Simulation summary

At the r2SCAN+D3(BJ) level, orthorhombic ZrGeS₃Se (Cmc2₁) shows a lattice constant a of 3.624 Å, a lattice constant b of 14.29 Å, a lattice constant c of 10.36 Å, a density of 4.197 g/cm³, a mean distance to the nearest neighbour of 2.317 Å and a mean distance from Ge to its 3 nearest neighbours of 2.382 Å.

At the DFT-HSE06 level, Rb2AuCuTe2 (C2/m) shows a lattice constant a of 16.38 Å, a lattice constant b of 5.459 Å, a lattice constant c of 5.460 Å, a density of 4.672 g/cm³, a mean distance to the nearest neighbour of 2.924 Å and a β of the conventional cell of 90.27 °.

At the DFT-r2SCAN level, CsCl-type CaPd (Pm-3m) shows a lattice constant a of 3.510 Å, a density of 5.628 g/cm³, a mean distance to the nearest neighbour of 3.039 Å and a mean distance from Ca to its 8 nearest neighbours of 3.039 Å. In the lab, it shows a = 3.518 Å (cP2).

According to DFT-r2SCAN, orthorhombic CrAu₅ (Cmmm) (-0.75% biaxial strain in the (001) plane) has a lattice constant a of 4.124 Å, a lattice constant b of 12.21 Å, a lattice constant c of 4.081 Å, a density of 16.75 g/cm³, a mean distance to the nearest neighbour of 2.855 Å and a shortest distance from Cr to its first shell of neighbours of 2.859 Å.